compound	symmetry	system	theory	remark	surface energy [J/m2]
RuIr	P4/mmm	(110) surface, 5.7 Å film	WC	doubtful: it includes the strain energy of another functional's geometry	3.48
ThSbTe	No. 129	(1 0 0)-oriented surface, 6.6 Å thick film	r²SCAN+SOC	doubtful: it includes the strain energy of another functional's geometry	0.83